{"compound": "sodium scandium sulfide NaScS2", "space_group": "No. 194", "method": "SevenNet-l3i5 (machine-learned potential)", "bulk modulus K [GPa]": 52}
{"compound": "ordered In0.75Al0.25As0.5Sb0.5", "space_group": "No. 25", "method": "PET-MAD-S 1.6 (machine-learned potential)", "bulk modulus K [GPa]": 51}
{"compound": "cadmium mercury zinc selenide CdHgZnSe3", "space_group": "No. 156", "method": "MACE-MPA-0 (machine-learned potential)", "bulk modulus K [GPa]": 43}
{"compound": "MoCo7", "space_group": "P-6m2", "method": "DFT (r2SCAN)", "remark": "doubtful", "bulk modulus K [GPa]": 207}
{"compound": "trigonal elemental selenium", "space_group": "No. 154", "method": "r²SCAN+D3(BJ)", "bulk modulus K [GPa]": 19, "experimental value": "bulk modulus = 9.1 GPa (hexagonal, 298 K)"}
{"compound": "NaLi2Rh3Se6", "space_group": "R-3", "method": "MACE-MPA-0+D3(BJ) (machine-learned potential)", "bulk modulus K [GPa]": 57}
{"compound": "1T-Lu2CCl2", "method": "MACE-MPA-0+D3(BJ) (machine-learned potential)", "bulk modulus K [GPa]": 37}
{"compound": "Cu2CaGeTe4", "space_group": "Aem2", "method": "MACE-MPA-0 (machine-learned potential)", "bulk modulus K [GPa]": 29}
{"compound": "intermetallic CoAg", "space_group": "No. 129", "method": "DFT (PBEsol)", "bulk modulus K [GPa]": 149}
{"compound": "ordered Sc3Zr0.5Ti0.5O", "space_group": "No. 8", "method": "DFT (r2SCAN)", "bulk modulus K [GPa]": 90}
{"compound": "half-Heusler TiNiPb", "method": "DFT (PBEsol)", "bulk modulus K [GPa]": 126}
{"compound": "Ca3Cu2Hg2P4", "space_group": "P-3m1", "method": "DFT (PBEsol)", "bulk modulus K [GPa]": 70}
{"compound": "strontium palladium bromide SrPdBr6", "space_group": "No. 148", "method": "DFT (PBEsol)", "bulk modulus K [GPa]": 27}
{"compound": "intermetallic V5ReFe4", "space_group": "No. 123", "method": "DFT (r2SCAN)", "remark": "doubtful", "bulk modulus K [GPa]": 141}
{"compound": "intermetallic Ag2Cu5", "space_group": "No. 139", "system": "starting from the I4/mmm structure", "method": "EAM (force field)", "bulk modulus K [GPa]": 138}
{"compound": "C4H6S4", "space_group": "No. 14", "method": "r²SCAN+D3(BJ)", "bulk modulus K [GPa]": 12}
{"compound": "Rb2HgSnSe4", "space_group": "I-42m", "system": "on the lattice of K2HgSnSe4", "method": "DFT (r2SCAN)", "bulk modulus K [GPa]": 30}
{"compound": "MgAu5Ag2", "space_group": "I4/mmm", "method": "PET-OMAD-S (machine-learned potential)", "bulk modulus K [GPa]": 129}
{"compound": "Hf6CoS2", "space_group": "P-62m", "method": "PET-OMat-S (machine-learned potential)", "bulk modulus K [GPa]": 131}
{"compound": "scandium nickel gallium germanide Sc3NiGa3Ge2", "space_group": "No. 189", "method": "MACE-MPA-0 (machine-learned potential)", "bulk modulus K [GPa]": 94}
{"compound": "strontium zinc fluoride SrZnF4", "space_group": "No. 63", "method": "PET-MAD-S 1.6 (machine-learned potential)", "bulk modulus K [GPa]": 59}
{"compound": "lithium neptunium sulfide Li3NpS4", "space_group": "No. 69", "method": "DFT (PBEsol)", "bulk modulus K [GPa]": 50}
{"compound": "ordered ZrSn0.5Si0.5O4", "space_group": "No. 44", "method": "SevenNet-0+D3(BJ) (machine-learned potential)", "bulk modulus K [GPa]": 201}
{"compound": "intermetallic Pd3Cu4", "space_group": "No. 71", "method": "EAM (force field)", "remark": "doubtful: it relaxed to a cell whose proportions differ from the given one's by over 8%", "bulk modulus K [GPa]": 141}
{"compound": "magnesium copper lead phosphide Mg3Cu2Pb2P4", "space_group": "No. 164", "method": "PET-OMat-S (machine-learned potential)", "bulk modulus K [GPa]": 52}
{"compound": "intermetallic TiMnFePt", "space_group": "No. 47", "method": "MACE-MPA-0 (machine-learned potential)", "remark": "doubtful: it relaxed to a cell whose proportions differ from the given one's by over 8%", "bulk modulus K [GPa]": 170}
{"compound": "silicon mononitride", "space_group": "No. 58", "method": "hybrid DFT (HSE06)", "bulk modulus K [GPa]": 175}
{"compound": "intermetallic PtCoAl", "space_group": "No. 12", "method": "DFT (r2SCAN)", "remark": "doubtful", "bulk modulus K [GPa]": 179}
{"compound": "silver gold phosphide AgAu5P", "space_group": "No. 123", "system": "in the unit cell of MgAu5P", "method": "PET-OMat-S (machine-learned potential)", "bulk modulus K [GPa]": 111}
{"compound": "intermetallic BaSrPb", "space_group": "No. 129", "system": "in the unit cell of BaCaPb", "method": "HISS", "bulk modulus K [GPa]": 32}
{"compound": "intermetallic ReCo3", "space_group": "No. 194", "method": "DFT (PBEsol)", "bulk modulus K [GPa]": 315}
{"compound": "intermetallic V7Cu", "space_group": "No. 229", "method": "BEEF-vdW", "bulk modulus K [GPa]": 179}